DFT results

CdZn4Se4Te (R3m, rhombohedral) (+1.6% biaxial strain in (11-20), no Poisson relaxation) was studied in r2SCAN (remark: without LO-TO splitting), where its ω_max(Γ) equals 223 1/cm.